Calculated properties

When Ag2PtCuAl2 in C2 is calculated with HSE06, the computed band-gap energy is 0.0 eV.
We ran r2SCAN on tantalum cobalt phosphide (Ta4CoP) in I422 and found that its atomic volume is 15 Å3/atom.
We ran r2SCAN+rVV10 on titanium tin sulfide (TiSn3S8) in P2/m and found that its enthalpy of formation is -0.8 eV/atom.
When lanthanum chromium cobalt oxide (La2CrCoO6) in R-3 is calculated with r2SCAN+rVV10, the enthalpy of formation is -2.9 eV/atom.